Calculated properties

| Formula | Symmetry | Functional | Remark | ΔH_mix relative to Ge₃SiO₈ (C2) and Sn₃SiO₈ (C2) [meV atom⁻¹] |
|---|---|---|---|---|
| Sn₂GeSiO₈ | No. 5 | PBEsol | doubtful: it includes the strain energy of another functional's geometry | -3.751 |